Q: What does r2SCAN + SOC give for electrons in Ag2BeGeS4 in I-4?
A: The thermopower at 600 K for a doping level of 1e+18 cm⁻³ is -437 μV/K, the thermopower at 600 K for a doping level of 1e+19 cm⁻³ is -252 μV/K, the thermopower at 600 K for a doping level of 1e+20 cm⁻³ is -140 μV/K and the thermopower at 600 K for a doping level of 1e+21 cm⁻³ is -63 μV/K.

Task: estimate the HSE06 + SOC result for p-type conduction in Bi$_{4}$Se$_{7}$Si in P$\bar{3}$m1.
Answer: thermopower at 600 K for a doping level of 1e+18 cm⁻³ -112 μV/K, thermopower at 600 K for a doping level of 1e+19 cm⁻³ 234 μV/K, thermopower at 600 K for a doping level of 1e+20 cm⁻³ 268 μV/K and thermopower at 600 K for a doping level of 1e+21 cm⁻³ 101 μV/K

Q: What does HSE06 + SOC give for electrons in MgHg3Se4 in P-43m?
A: The thermopower at 600 K for a doping level of 1e+18 cm⁻³ is -255 μV/K and the thermopower at 600 K for a doping level of 1e+19 cm⁻³ is -103 μV/K.

Task: estimate the r2SCAN + SOC result for p-type conduction in AgAlF$_{6}$Sr in P$\bar{3}$1c (remark: The holes are so heavy that they may hop rather than move in bands, which the calculation assumes).
Answer: thermopower at 600 K for a doping level of 1e+18 cm⁻³ 880 μV/K, thermopower at 600 K for a doping level of 1e+19 cm⁻³ 682 μV/K, thermopower at 600 K for a doping level of 1e+20 cm⁻³ 483 μV/K and thermopower at 600 K for a doping level of 1e+21 cm⁻³ 284 μV/K

Q: What does r2SCAN + SOC give for p-type conduction in monoclinic As$_{2}$Co (remark: The undoped crystal's own electrons and holes change the coefficient by 10 μV/K or more up to 10¹⁸ per cm³ at 300 K, up to 10²⁰ at 600 K and up to 10²⁰ at 900 K, and the second set's often at heavier doping and lower temperature too. Those values, of which some even have their sign reversed, hang on the gap, and on giving electrons and holes the same relaxation time. r2SCAN usually makes a gap too narrow. HSE06 gives these bands a gap of 0.28 eV)?
A: The thermopower at 600 K for a doping level of 1e+18 cm⁻³ is 9 μV/K, the thermopower at 600 K for a doping level of 1e+19 cm⁻³ is 91 μV/K, the thermopower at 600 K for a doping level of 1e+20 cm⁻³ is 205 μV/K and the thermopower at 600 K for a doping level of 1e+21 cm⁻³ is 85 μV/K.

Task: estimate the HSE06 + SOC result for electrons in the conduction band of AgTe$_{2}$Y in P$\bar{4}$2$_{1}$m.
Answer: thermopower at 600 K for a doping level of 1e+18 cm⁻³ -599 μV/K, thermopower at 600 K for a doping level of 1e+19 cm⁻³ -403 μV/K, thermopower at 600 K for a doping level of 1e+20 cm⁻³ -222 μV/K and thermopower at 600 K for a doping level of 1e+21 cm⁻³ -98 μV/K

Task: estimate the HSE06 + SOC result for electrons in Ti2NiRuSb2 in I-42d.
Answer: thermopower at 600 K for a doping level of 1e+18 cm⁻³ -620 μV/K, thermopower at 600 K for a doping level of 1e+19 cm⁻³ -434 μV/K, thermopower at 600 K for a doping level of 1e+20 cm⁻³ -243 μV/K and thermopower at 600 K for a doping level of 1e+21 cm⁻³ -89 μV/K

Task: estimate the HSE06 + SOC result for p-type conduction in KLaO$_{3}$Pd in C2/m.
Answer: thermopower at 600 K for a doping level of 1e+18 cm⁻³ 799 μV/K, thermopower at 600 K for a doping level of 1e+19 cm⁻³ 601 μV/K, thermopower at 600 K for a doping level of 1e+20 cm⁻³ 402 μV/K and thermopower at 600 K for a doping level of 1e+21 cm⁻³ 204 μV/K